Computed values

| Compound | Symmetry | System | Theory | Remark | Calculated band gap [eV] | measured |
|---|---|---|---|---|---|---|
| cubic In₂O | Pn-3m, #224 | - | LDA (VWN) | - | 0.00 | - |
| tetragonal CdAs₂ | I4₁22, #98 | (001)-plane biaxial strain: +3%, cell clamped out of plane | PBE+D3 | doubtful: the gap is so narrow that the bands may be crossed or inverted | 0.11 | unstrained CdAs2 (I4122): band gap = 1.0 eV (298 K) |